DFT results

CH3N_ad → CH3_ad + N_ad on TiN(100) (mixed N and Ti termination)
functional: optB88-vdW//rev-vdW-DF2
remark: not checked against measurements
reaction energy with each species adsorbed separately: 1.21 eV

beta-trisilicon tetranitride, complex formed by a P substitutional on Si and a H interstitial defect, charge +1, spin 1/2, about C1 symmetry, nucleus: N with 3 Si at 1.73 to 1.75 Å, 2.75 Å from the atom with the most spin
functional: HSE06
remark: this charge is never the stable one
smallest-magnitude principal value of the ¹⁴N hyperfine tensor: -0.04 MHz
¹⁴N principal hyperfine coupling constant (middle by magnitude): -0.08 MHz
A(¹⁴N) principal value (largest in magnitude): 2.42 MHz
core polarisation term of the ¹⁴N isotropic HFCC: -0.63 MHz

gaseous NbO2, name: niobium dioxide
functional: ωB97M-V//ωB97X-D3(BJ)
remark: spin-contaminated
energy of the optimised anion relative to the vertically formed anion: -0.04 eV

elementary step MoO2Cl2* → MoOCl2* + O* on O-covered Mo(110) with 6.2 preadsorbed O atoms per nm², in-plane cell area 1.12 nm²
functional: optB88-vdW//rev-vdW-DF2
remark: the same calculation in rev-vdW-DF2 missed its lab check on clean surfaces' barriers; the layer rearranges into a higher form than its reference, and a lower one may exist; an adsorbed state may be short-lived; it may split as it lands
activation barrier relative to the adsorbed reactant: 0.67 eV

aqueous Si-Si bond oxidation reaction Si(SiH3)F2-SiH3 + H2SO5 (cluster model of silicon), stepwise oxidation by 1 molar preassociated etchant with 3 added explicit waters
functional: LC-ωPBE-D3(BJ)/SMD//B3LYP-D4
remark: this method missed its lab check; in ωB97M-V/SMD it lies below a neighboring minimum, so is no barrier from that side
first transition-state free energy with respect to infinitely separated reactants (silicon–oxygen bond formation and hydrogen transfer, 25 °C): 54.8 kJ/mol

Ruddlesden-Popper Sr3Hf2O7, stress-free, space group Cmc21, the ideal Ruddlesden-Popper cell's axes a ≤ b, single domain at 0 K and fixed strain
functional: r²SCAN+rVV10 with PBEsol's Born charges and ε∞
remark: not checked against measurements
lowest principal static dielectric constant: 16.8
middle principal value of the diagonalised static permittivity tensor: 22.8
largest principal static dielectric constant: 32.1

gas-phase reaction HfCpCl3 → HfCpCl2 + Cl
functional: a collision-limit estimate on PBE0-D3(BJ)
remark: not checked against measurements
log10 of the upper limit to the high-pressure-limit rate constant (s⁻¹) at 200 °C: -35.4
log10 of the upper limit to the high-pressure-limit rate constant (s⁻¹) at 300 °C: -26.1
log10 of the upper limit to the high-pressure-limit rate constant (s⁻¹) at 400 °C: -19.6

indium(III) phosphide, Co substitutional on In, q = -1, S = 3/2, without phonon–carrier scattering, n_def = 1×10²⁰ cm⁻³
functional: HSE06 (partly with r²SCAN force constants) + T-matrix and Boltzmann transport
remark: the same calculation in r2SCAN missed its lab check on dopants that give free carriers; the defect's scattering is probably a little low; leaves out scattering by the defect's spin or reorientation
average inverse relaxation time for phonon-defect scattering at 0.5 THz: 0.022 ns⁻¹
average inverse relaxation time for phonon-defect scattering at 1 THz: 0.43 ns⁻¹
average inverse relaxation time for phonon-defect scattering at 1.5 THz: 3.0 ns⁻¹
average inverse relaxation time for phonon-defect scattering at 2 THz: 19 ns⁻¹
average inverse relaxation time for phonon-defect scattering at 3 THz: 73 ns⁻¹

Cl_O defect in a-In-Zn-O (In/Zn = 1/5), charge -1, as a chloride ion, with two electrons trapped near it, with Cl bonded to Zn at 2.35 Å, Zn at 2.43 Å, Zn at 2.50 Å
functional: r²SCAN
remark: a learned potential made the glass; in a larger cell the conduction band may take its electrons
harmonic wavenumber of the highest localised defect vibration (host immobilised): 242 cm⁻¹
Bader charge on that Cl atom: -0.65 e

1,3-dimethylimidazol-2-ylidene adsorbed on dried amorphous SiO2, with strained, exposed Si and 1.4 free OH per nm², undissociated, 0.69 molecules/nm²
functional: rev-vdW-DF2//r²SCAN+rVV10
remark: the same calculation in r2SCAN+rVV10 missed its lab check; one small patch, and a learned potential made the glass; the surface is metastable, as it has a lower form
binding energy to the surface (negative if bound): -2.75 eV

Al(CH3O)Cl2* on Al-terminated Al3Ta(110)
functional: detailed balance with unit sticking on rev-vdW-DF2
remark: this method missed its lab check on binding energies
log10(k_des/s⁻¹) at 200 °C: -11.6
log10(k_des/s⁻¹) at 300 °C: -6.5
log10(k_des/s⁻¹) at 400 °C: -3.0

Ir in Fm-3m, free-standing 0.84 nm diameter [100] nanowire, 15 atoms per repeat
functional: r²SCAN
remark: this method missed its lab check on elements' work functions; the relaxation wasn't fully converged; magnetic here, unlike the bulk, perhaps spuriously
work function: 4.93 eV

M-phase (P21/c) HfO2 (001) film with 6 layers of metal ions and vacuum on both sides, clean film held at -1.5% biaxial lattice strain
functional: one-shot HSE06 on r²SCAN+rVV10 orbitals and geometries
remark: not checked against measurements
γ_surf (mean of both faces, relative to the equally strained crystal): 1.55 J m⁻²
energy relative to the unstrained bulk monoclinic (P21/c) phase: 434.4 meV per cation
parent-crystal energy at the film's strain, referenced to the bulk monoclinic P21/c phase at zero strain: 22.1 meV per cation

amorphous multicomponent oxide with In, Ga and Zn cations in a mole ratio of 1:1:4, O atom (bonded to 1 In, 1 Ga and 2 Zn at 1.84 to 2.38 Å) (the higher in coupling of 2 such), quenched structure 2, no defects
functional: HSE06 on r²SCAN geometries
remark: such values missed their lab check; a learned potential made the glass
C_Q(¹⁷O): 3.67 MHz

amorphous In-Ga mixed oxide with a molar In-to-Ga ratio of 3:1, In atom (bonded to 6 O at 2.05 to 2.31 Å), quenched structure 1, no defects
functional: LAK on r²SCAN geometries
remark: such values missed their lab check, which had only other elements; a learned potential made the glass
QCC C_Q for In-115: -241 MHz

organosilicate glass (SiCOH) with two methyl groups to three Si (modelled as Si27C18O45H54), one NH3 molecule, at one cell's lowest site, centred 3.16 Å from the nearest atom of the undisturbed glass, closest contact H to O 2.34 Å
functional: r²SCAN+rVV10
remark: not checked against measurements; the glass is a bond-switching model
binding energy of the dissolved species in the host (free gas as zero, negative if bound): -0.45 eV
zero-point energy correction to the solution energy: 0.05 eV

bare Ru(0001), ordered monolayer of the thiol C12H26S (R-SH → RS* + ½ H2, R = dodecyl), 3.97 molecules per nm², 1 per cell
functional: optB88-vdW on rev-vdW-DF2 geometries
remark: this kind of calculation missed its lab check; such changes were mostly too negative; noisy by about 0.05 eV
ΔΦ: -1.49 eV

beta-gallia in C2/m, complex formed by a N substitutional on O and a vacancy on the Ga sublattice, charge +3, spin 1/2, on the Ga site with 4 O at a mean 1.84 Å and the O site with 3 Ga at a mean 1.91 Å, about Cs symmetry, nucleus: N with 3 O at 1.32 to 1.33 Å, part of the defect and with the most spin
functional: HSE06
smallest-magnitude principal value of the ¹⁴N hyperfine tensor: 91.8 MHz
¹⁴N principal hyperfine coupling constant (middle by magnitude): 92.5 MHz
A(¹⁴N) principal value (largest in magnitude): 186 MHz
core polarisation term of the ¹⁴N isotropic HFCC: -28.9 MHz

gas-phase reaction Pt(acac)2 → Pt(acac)(CH3) + CH3C(O)CHCO, acac: acetylacetonate
functional: transition-state theory on PBE0-D3(BJ) with Lindemann falloff
remark: the same calculation in ωB97M-V missed its lab check on main-group rates; the saddle lies below the separated products; a bond opens before this saddle, over an unknown barrier
log10 of the upper limit to the rate constant in s⁻¹ at 300 °C in 100 Pa of N2: -6.0

amorphous Ga-Zn oxide (Ga:Zn = 5:1), Zn atom (neighbours O at 1.96, 1.96, 2.00 and 2.12 Å; H at 1.93 Å; nearest metal Ga at 2.83 Å; 1.93 Å from the defect) at interstitial H (charge 0; as H on metal; nearest metals Zn at 1.9 Å, Ga at 2.2 Å, Ga at 2.8 Å, Ga at 2.9 Å and Ga at 3.0 Å)
functional: r²SCAN
remark: a learned potential made the glass; this form is never the stable one in HSE06
s-channel spin population in the atom's projector augmented-wave sphere: -0.008 electrons
spin-up minus spin-down p occupancy of the atom's PAW sphere: -0.002 electrons
local d spin magnetization in the PAW sphere: 0.036 electrons

one Ni atom on free-standing monolayer 1H-NbS2 with two S vacancies, one in each face and as close as they can be
functional: r²SCAN+rVV10 on rev-vdW-DF2 geometries
remark: not checked against measurements; noisy, as this method makes the sheet falsely magnetic
permeation barrier across the sheet, referenced to the landing site: 0.98 eV

bare Mo(110) versus amorphous Si3N4 with 4.3 NH2 and 4.3 NH per nm², initial uptake of MoCl5 after the inhibitor 1,2,4-triazole (100 Pa; a layer with a one-molecule gap in each cell wherever it stays), p_precursor = 10 Pa
functional: transition-state theory on rev-vdW-DF2//r²SCAN+rVV10 (no better than guessing on published processes)
remark: this method missed its lab check on sticking probabilities; first steps on ideal surfaces, not a film's selectivity; one patch of a glass that a learned potential made; the slab has a lower form; this approach missed its lab check on selectivity; uptake on Mo(110) may be too high; uptake on Si3N4 may be too high
decadic logarithm of the uptake rate ratio r(Mo(110))/r(Si3N4) at 250 °C: 0.0
decadic logarithm of the uptake rate ratio r(Mo(110))/r(Si3N4) at 400 °C: 0.5
decadic logarithm of the uptake rate ratio r(Mo(110))/r(Si3N4) at 550 °C: 5.5

adsorbed SiH3OC(CH3)(CHC(CH3)(O)) on CoSi2(110) with Co/Si termination
functional: rev-vdW-DF2
remark: this method missed its lab check on binding energies; a lower, chelated state may have been missed; some starts fell apart, so it may be short-lived
adsorption Gibbs free energy ΔG_ads(T, p) at T = 200 °C and p = 10 Pa, harmonic approximation: -0.34 eV
adsorption Gibbs free energy ΔG_ads(T, p) at T = 300 °C and p = 10 Pa, harmonic approximation: -0.03 eV
adsorption Gibbs free energy ΔG_ads(T, p) at T = 400 °C and p = 10 Pa, harmonic approximation: 0.27 eV

hexagonal Zr4Al3 in P6/mmm, vacancy on the Al sublattice
functional: r²SCAN
remark: this method missed its lab check on diffusion in compounds; a lower path may exist
migration barrier along c: 6.79 eV
c-axis diffusion activation energy Q, E_f + E_m, stoichiometric composition at 300 °C: 8.90 eV

C_O close to the interface of the a-SiO2/a-InGaZnO4 heterostructure, model no. 2, 1.7 Å deep in a-SiO2, measured from interface 1
functional: r²SCAN
remark: one site in one model; one charge is only metastable; the same calculation in HSE06 missed its lab check
+1/0 CTL referenced to the VBM of amorphous InGaZnO4: 2.44 eV

Ru2Al3 in I4/mmm, interstitial O, another low site, O next to 2 Al and 4 Ru, 1.54 Å from the nearest ideal Al site
functional: r²SCAN+rVV10 on rescaled r²SCAN geometries
remark: not checked against measurements
energy relative to the most stable r2SCAN site (O with 3 Al and 1 Ru neighbors) excluding zero-point energy: 0.08 eV

Si0.5Ge0.5(100)-(2×1):H (1 H per dimer atom), reaction Ge-H* + SiMe3(NMe2) → Ge-SiMe3* + HNMe2 (SiMe3(NMe2) = (dimethylamino)trimethylsilane), 1.22 nm² slab cell, gas phase at 10 Pa
functional: transition-state theory on HSE06-D3(BJ)//r²SCAN+rVV10
remark: r2SCAN+rVV10 missed its lab check on sticking probabilities; one random arrangement of the alloy
lg(r_net / s⁻¹) per site, competing pathways excluded, T = 150 °C: -7.5
lg(r_net / s⁻¹) per site, competing pathways excluded, T = 250 °C: -6.4
lg(r_net / s⁻¹) per site, competing pathways excluded, T = 350 °C: -5.7
lg(r_net / s⁻¹) per site, competing pathways excluded, T = 450 °C: -5.1

polar orthorhombic (Pca21) ZrO2 with Mg on 3.12% of the cation sites and compensating vacancies on 1.56% of the O sites, (001) film at -1% biaxial strain, one quasi-random Zr31MgO63 cell, uniform polarization reversal with oxygen crossing the cation planes, through Pbcm
functional: r²SCAN+rVV10
average displacement of the anions with respect to the cations: 0.697 Å
path-averaged effective charge of an anion: -1.97 e

Zr(NEtMe)4 adsorbed on bare bixbyite Y2O3(111), undissociated, 0.52 molecules/nm²
functional: r²SCAN+rVV10
Q_Bader(adsorbate), net: -0.14 e
vacuum level shift ΔE_vac due to adsorption: -0.20 eV

second transition state in the aqueous cleavage of the Si-N bond of Si(OH)3-N(SiH3)2 (a cluster model of silicon nitride) by H3PO4 with H3O⁺, 3 further explicit waters, etchant at 1 mol/L, its parts already together, associative path; at this point: Si-N breaks
functional: B3LYP-D4/C-PCM
r(Si–N_leaving): 2.461 Å
imag. freq. (abs. value): 148 cm⁻¹

tetragonal tungsten silicide in I4/mmm, C11b phase, hydrostatic tensile loading
functional: r²SCAN
minimum Christoffel stiffness over all directions and polarisations (6% mean linear strain): 113.2 GPa
minimum Christoffel stiffness over all directions and polarisations (8% mean linear strain): 88.5 GPa

hexagonal osmium in P6_3/mmc, substitutional Mo
functional: RPBE on r²SCAN geometries
remark: not checked against measurements
solution energy of Mo relative to bulk Mo: -0.35 eV